DFT results

compound, symmetry, method, remark, surface energy [J/m²]
orthorhombic BiPoONF2 (100), Pmm2, r2SCAN, perhaps lowered by a distortion, 0.30